According to HSE, Mg3ZnO4 (Pm-3m) has a calculated smallest valence-to-conduction band separation at the same k-point of 5.29 eV.
According to HSE, LLF (LiLuF4) (P21/c) has a calculated smallest valence-to-conduction band separation at the same k-point of 9.46 eV. Measurements on LiLuF4 (scheelite, I41/a) find a band gap of 11.0 eV.
At the HSE level, MgMn4S5 (R-3m) shows a calculated smallest valence-to-conduction band separation at the same k-point of 3.16 eV.
According to HSE, NaSrCaGeN3 (C2/m) has a calculated smallest valence-to-conduction band separation at the same k-point of 3.13 eV.